Simulation summary

Compound, Symmetry, System, Theory, Result
AuIn, "P4/mmm, no. 123", uniaxial strain ε = +3% along [001], PBEsol, lowest zone-center optical phonon frequency (negative if imaginary) 62.91 1/cm
In2CS, "R3m, no. 160", -, SevenNet-l3i5+D3(BJ) (machine-learned potential), lowest zone-center optical phonon frequency (negative if imaginary) 72.94 1/cm
Sn4NF4Cl, "Cm, no. 8", -, rVV10, lowest zone-center optical phonon frequency (negative if imaginary) 22.01 1/cm
SnSSe, P63mc, +1.5% biaxial strain in the (0001) plane, PET-OMat-S+D3(BJ) (machine-learned potential), lowest zone-center optical phonon frequency (negative if imaginary) 26.27 1/cm
Ru11Mo, "Pmm2, no. 25", -, SevenNet-0 (machine-learned potential), lowest zone-center optical phonon frequency (negative if imaginary) -114.6 1/cm
HfWN2, "C2/m, no. 12", -, PET-OMAD-S (machine-learned potential), lowest zone-center optical phonon frequency (negative if imaginary) 97.39 1/cm
SrTaP2Cl, "Ima2, no. 46", -, PET-OMAD-S (machine-learned potential), lowest zone-center optical phonon frequency (negative if imaginary) -32.41 1/cm
Mg2CrSeO8, "Amm2, no. 38", -, CHGNet 0.3.0 (machine-learned potential), lowest zone-center optical phonon frequency (negative if imaginary) 100.7 1/cm
In2Ge2O5, "P-3m1, no. 164", -, rVV10, lowest zone-center optical phonon frequency (negative if imaginary) -183.6 1/cm
tetragonal silicon(IV) sulfide, "I-42d, no. 122", -, PBE, lowest zone-center optical phonon frequency (negative if imaginary) 111.5 1/cm; mean high-frequency relative permittivity 5.072; long-wavelength index of refraction (isotropic average) 2.252; linear birefringence (e-ray index minus o-ray index) 0.035
WMoTe4, -, 2D sheet, Stillinger-Weber (force field), lowest zone-center optical phonon frequency (negative if imaginary) 87.84 1/cm
rhombohedral diantimony triselenide, "R-3m, no. 166", -, vdW-DF2, lowest zone-center optical phonon frequency (negative if imaginary) 32.48 1/cm
Pb2SSe, "P3m1, no. 156", lattice parameters set to Hg2SSe values, PBE, lowest zone-center optical phonon frequency (negative if imaginary) -42.89 1/cm
ZnNiC2O6, R-3, -, PET-OMat-S (machine-learned potential), lowest zone-center optical phonon frequency (negative if imaginary) 162.8 1/cm
K2ZnZrS4, F-43m, -, SevenNet-0 (machine-learned potential), lowest zone-center optical phonon frequency (negative if imaginary) -134.7 1/cm
Ga4PAs2Sb, "P3m1, no. 156", -, MACE-MPA-0+D3(BJ) (machine-learned potential), lowest zone-center optical phonon frequency (negative if imaginary) 44.32 1/cm
hcp Ru, P63/mmc, -, PBEsol, lowest zone-center optical phonon frequency (negative if imaginary) 196.0 1/cm
LiBiO2, P4mm, +4.5% biaxial strain in the (100) plane, PBE+D3(BJ), lowest zone-center optical phonon frequency (negative if imaginary) 207.8 1/cm; mean high-frequency relative permittivity 6.218; long-wavelength index of refraction (isotropic average) 2.494
NaNF6, "Fm-3m, no. 225", -, PBEsol, lowest zone-center optical phonon frequency (negative if imaginary) -73.07 1/cm; mean high-frequency relative permittivity 1.951; long-wavelength index of refraction (isotropic average) 1.397; linear birefringence (e-ray index minus o-ray index) 0.000
ZrSi7C8, "P3m1, no. 156", -, GFN1-xTB (tight binding), lowest zone-center optical phonon frequency (negative if imaginary) 25.77 1/cm
Pd3Ga2Sb2, "C2/m, no. 12", -, PET-OMat-S (machine-learned potential), lowest zone-center optical phonon frequency (negative if imaginary) 53.87 1/cm
dipotassium triselenide (K2Se3), "Cmc21, no. 36", -, r2SCAN, lowest zone-center optical phonon frequency (negative if imaginary) 49.88 1/cm
CaGa2Al2, "Imm2, no. 44", -, MACE-MPA-0 (machine-learned potential), lowest zone-center optical phonon frequency (negative if imaginary) 53.96 1/cm
W2MoO9, Cmmm, -, vdW-DF-cx, lowest zone-center optical phonon frequency (negative if imaginary) -369.5 1/cm